formula  space group  system  functional  remark  result
Rb₂Ca₂SbBi  P4mm  +3% uniaxial deformation along [100], cell otherwise fixed  LDA  -  energy relative to the unstrained cell 4.052 meV/atom; uniaxial stress, positive in tension 1.173 GPa
BiCu₂LiS₄  I4̄2m  (001) biaxial strain, ε = -1.5%  HSE06  -  energy relative to the unstrained cell 1.711 meV/atom; mean in-plane stress, positive in tension -0.861 GPa
InCuSiS₄  I4̄  +1% equibiaxial strain in (001), other strain components zero  r²SCAN  -  energy relative to the unstrained cell 1.274 meV/atom; mean in-plane stress, positive in tension 0.918 GPa
Lu₂Ba₂O₅  P4/mmm  (001) biaxial strain, ε = -1.5%  r²SCAN  -  energy relative to the unstrained cell 5.959 meV/atom; mean in-plane stress, positive in tension -3.728 GPa
LaK₂RbBr₆  R3  (0001) biaxial strain, ε = +1%  MACE-MPA-0+D3(BJ) (machine-learned potential)  -  energy relative to the unstrained cell 0.510 meV/atom; mean in-plane stress, positive in tension 0.198 GPa
BiTa₂K₃O₉  P3̄m1  (0001) biaxial strain, ε = +1.5%  PBEsol  -  energy relative to the unstrained cell 5.570 meV/atom; mean in-plane stress, positive in tension 4.440 GPa
RhYTe  F4̄3m  (111) biaxial strain, ε = -1.6%  LDA  -  energy relative to the unstrained cell 7.197 meV/atom; mean in-plane stress, positive in tension -3.191 GPa
ordered Zr₀.₇₅Ti₀.₂₅O₂  P4̄3m  (001) biaxial strain, ε = +0.8%  r²SCAN  -  energy relative to the unstrained cell 1.847 meV/atom; mean in-plane stress, positive in tension 3.349 GPa
pyrite-type stannic oxide  -  -0.5% uniaxial strain parallel to [111]  r²SCAN  -  energy relative to the unstrained cell 0.270 meV/atom; uniaxial stress, positive in tension -1.564 GPa
A15 AuV₃  -  (001) biaxial strain, ε = +2.4%  MACE-MPA-0 (machine-learned potential)  -  energy relative to the unstrained cell 9.553 meV/atom; mean in-plane stress, positive in tension 4.644 GPa
TeSe₃O₁₂  P2  strained +1.5% in shear between [001] and [010]  PBEsol  -  energy relative to the unstrained cell 0.553 meV/atom; shear stress 1.053 GPa
ordered Sn₀.₁₂₅Ge₀.₁₂₅Si₀.₇₅  Pm  strained +2.25% in shear between [100] and [001]  vdW-DF2  -  energy relative to the unstrained cell 1.514 meV/atom; shear stress 0.908 GPa
ordered PbS₀.₆Se₀.₄  R3̄m  -1.5% uniaxial strain parallel to [0001]  optB88-vdW  -  energy relative to the unstrained cell 1.026 meV/atom; uniaxial stress, positive in tension -0.736 GPa
Au₂InSb  R3̄m  +1.6% uniaxial strain parallel to [11̄00]  PET-OMat-S (machine-learned potential)  doubtful: it relaxed to a cell whose proportions differ from the given one's by over 8%  energy relative to the unstrained cell -0.091 meV/atom; uniaxial stress, positive in tension -0.062 GPa
Ti₂Ge₅C₇  R3m  +2.4% equibiaxial strain in (0001), other strain components zero  r²SCAN  -  energy relative to the unstrained cell 19.17 meV/atom; mean in-plane stress, positive in tension 9.828 GPa
NaAgYInI6  R3  +1% biaxial strain in the (0001) plane  PBEsol  -  energy relative to the unstrained cell 0.464 meV/atom; mean in-plane stress, positive in tension 0.198 GPa
Ga₄BAs₅  R3m  +1% uniaxial deformation along [112̄0], cell otherwise fixed  MACE-MPA-0 (machine-learned potential)  -  energy relative to the unstrained cell 0.820 meV/atom; uniaxial stress, positive in tension 1.198 GPa
Al₂GaPAs₂  I4̄m2  (001) biaxial strain, ε = +3.6%  PBEsol  -  energy relative to the unstrained cell 18.81 meV/atom; mean in-plane stress, positive in tension 3.722 GPa
Mg₆GeO₈  Fm3̄m  -4.5% equibiaxial strain in (001), other strain components zero  rigid-ion Morse (force field)  -  energy relative to the unstrained cell 52.77 meV/atom; mean in-plane stress, positive in tension -21.23 GPa
K2AgSb  Cmcm  -2.25% uniaxial strain along [100], other dimensions held  WC  -  energy relative to the unstrained cell 2.228 meV/atom; uniaxial stress, positive in tension -1.002 GPa
HgZn4Te5  R3m  +3% uniaxial strain along [1-100], other dimensions held  PBEsol  -  energy relative to the unstrained cell 6.284 meV/atom; uniaxial stress, positive in tension 2.254 GPa
ordered In₀.₂₅Ga₀.₅Al₀.₂₅P  P4̄2m  (001) biaxial strain, ε = +1%  GFN1-xTB (tight binding)  -  energy relative to the unstrained cell 1.389 meV/atom; mean in-plane stress, positive in tension 0.962 GPa
zinc-blende cadmium telluride  F4̄3m  -0.8% uniaxial strain parallel to [110]  PBEsol  -  energy relative to the unstrained cell 0.341 meV/atom; uniaxial stress, positive in tension -0.320 GPa
ordered Sn₀.₂₅Si₀.₇₅  Imm2  +0.8% uniaxial strain parallel to [001]  mBEEF  -  energy relative to the unstrained cell 0.617 meV/atom; uniaxial stress, positive in tension 1.031 GPa